DFT results

formula & space group & functional & density of states within about 0.2 eV of the Fermi level [states/eV per atom] \\
\hline
YCu₂Si & Cmcm & vdW-DF3-opt2 & 0.496 \\